First-principles data

Cl3FK2V [Immm, #71], (010) slab, 7.3 Å slab | r²SCAN+rVV10 (remark: not the ground state) | net magnetic moment: 0.43 μB/atom